compound & case & theory & remark & result \\
\hline
hydroxylated monoclinic HfO$_{2}$($\bar{1}$11) slab with a terminal OH density of 2.3 nm⁻² and a bridging OH density of 2.3 nm⁻² & reaction [C4H9S]* + HfCl4 → Cl* + [C4H9S]HfCl3* at a full inhibitor layer of butanethiol (bound by BuSH + OH* → C4H9S* + H2O; 3.8 per nm²), supercell area 1.31 nm², p$_{gas}$ = 10 Pa & transition-state theory on rev-vdW-DF2//r2SCAN+rVV10 & not checked against measurements; from a constrained structure, not a true saddle; the top may be a constrained point on the way into the layer; the top of the way in, as none of the reaction's own was located; with estimated vibrations & k$_{B}$ T² d ln k/dT for the reaction from the adsorbed state at 250 °C 0.73 eV; lg(k/s⁻¹) for the reaction starting from the adsorbed state, 250 °C 7.0; log10 of forward reaction events per site per second at 250 °C, disregarding the reverse reaction -0.3 \\
clean Ru(0001) & reaction [C4H9S]* + Ru(acac)2(CO)2 → [C4H9S]Ru(acac)2(CO)* + CO (Ru(acac)2(CO)2 = bis(acetylacetonato)dicarbonylruthenium) at a full inhibitor layer of butanethiol (bound by BuSH → C4H9S* + ½ H2; 5.7 per nm²), supercell area 1.57 nm², p$_{gas}$ = 10 Pa & transition-state theory on rev-vdW-DF2//r2SCAN+rVV10 & not checked against measurements; from a constrained structure, not a true saddle; with estimated vibrations & lg(k/s⁻¹) for the reaction starting from the adsorbed state, 250 °C -67.2 \\
clean TiN(100) surface & MoO2Cl2 adsorbed on a full inhibitor layer of 1,2-ethanedithiol (bound by ethanedithiol → C2H5S2* + ½ H2; 3.4 per nm²), less one molecule per cell,, surface cell area 1.78 nm² & rev-vdW-DF2//r2SCAN+rVV10 & not checked against measurements; the reference layer relaxed to a lower form & molecular ΔE$_{ads}$ (negative for binding) -2.56 eV \\
amorphous SiO2 with 4.1 OH per nm² & reaction [C8H18O3P]* + Mo(CO)6 → [C8H18O3P]Mo(CO)5* + CO at a full inhibitor layer of octylphosphonic acid (bound by OctPO3H2 + OH* → PC8H18O3* + H2O; 4.1 per nm²), 1.45 nm² cell, gas at 10 Pa & transition-state theory on rev-vdW-DF2//r2SCAN+rVV10 & not checked against measurements; a higher saddle may lie on the way; one patch of a glass that a learned potential made; the slab has a lower form; with estimated vibrations & k$_{B}$ T² d ln k/dT for the reaction from the adsorbed state at 250 °C 3.37 eV; lg(k/s⁻¹) for the reaction starting from the adsorbed state, 250 °C -20.3; decadic logarithm of the reverse reaction rate constant, k in s⁻¹, at 250 °C 12.3; log10 of the reactive sticking probability at 250 °C -33.9 \\
amorphous Si3N4 with 4.3 NH2 and 4.3 NH per nm² & reaction N-H* + Rh(acac)3 → N-Rh(acac)2* + Hacac (Rh(acac)3 = tris(acetylacetonato)rhodium), 2.33 nm² cell & r2SCAN+rVV10 & this method missed its lab check on barriers; a lower path may exist; its edge-sharing tetrahedra may be unusually reactive; one patch of a glass that a learned potential made; the slab has a lower form & activation barrier from the adsorbed state 1.66 eV; E$_{TS}$ relative to the separated reactants 0.56 eV \\
clean W(110) & WOCl4 adsorbed on a full inhibitor layer of aniline (bound by aniline → C6H6N* + ½ H2; 2.7 per nm²), less one molecule per cell,, surface cell area 1.48 nm² & r2SCAN+rVV10 & - & shortest distance from the molecule's O to the surface's W 2.03 Å; shortest W–W distance between the molecule and the surface 2.57 Å; precursor W height above the top non-hydrogen atom of the undisturbed layer -0.1 Å; adsorbate net charge from Bader analysis -2.27 e \\
bare Cu(111) & reaction Ru(chd)(CO)3 → Ru(CO)3* + chd* (Ru(chd)(CO)3 = tricarbonyl(1,3-cyclohexadiene)ruthenium) at a full inhibitor layer of butanethiol (bound by BuSH → C4H9S* + ½ H2; 6.1 per nm²), 1.48 nm² cell, gas at 10 Pa & transition-state theory on rev-vdW-DF2//r2SCAN+rVV10 & not checked against measurements; a surface atom is drawn up, over an unknown barrier; from a constrained structure, not a true saddle; its electronic state is in doubt; the final products' energy is unknown; the top may be a constrained point on the way into the layer; with estimated vibrations & log10(r$_{net}$ / s⁻¹) per site at 150 °C, competing reactions neglected -40.7; log10(r$_{net}$ / s⁻¹) per site at 250 °C, competing reactions neglected -33.3; log10(r$_{net}$ / s⁻¹) per site at 350 °C, competing reactions neglected -28.2 \\
amorphous Al2O3 with 7.2 OH per nm² & reaction SiMe2(NMe2)2 → SiMe2(NMe2)* + NMe2* (with one of the surface's OH pulled off it and onto the Si in the product's settled form, so that the unit has no bond to the surface; SiMe2(NMe2)2 = bis(dimethylamino)dimethylsilane), 1.11 nm² cell & HSE06-D3(BJ)//r2SCAN+rVV10 & not checked against measurements; a product has no bond to the surface, and might desorb; one patch of a glass that a learned potential made; other bonds change too; the slab has a lower form & E(adsorbed products) − E(separated reactants), with the surface annealed -1.59 eV \\